First-principles data

wurtzite ZnO [P63mc], N on O's site next to N on O's site, charge +1, spin 1/2, about C1 symmetry, nucleus: Zn with 3 O at 1.95 to 2.00 Å and 1 Zn at 2.57 Å, 5.25 Å from the atom with the most spin by PBEsol on HSE06 geometries (remark: this charge is never the stable one) -> quadrupole coupling eQVzz/h of ⁶⁷Zn 15.3 MHz, net spin on the atom (in its Voronoi cell) 0.019 electrons
IGZO (InGaZnO<sub>4</sub>) [No. 10], Os-for-Ga substitution, Ga and Zn ordered in rows, charge +3, spin 1, about Cs symmetry, nucleus: Zn with 4 O at 1.91 to 2.10 Å, 3.32 Å from the atom with the most spin, mean of 2 alike by DD-PBE0 on HSE06 geometries -> quadrupole coupling eQVzz/h of ⁶⁷Zn 19.8 MHz, net spin on the atom (in its Voronoi cell) 0.005 electrons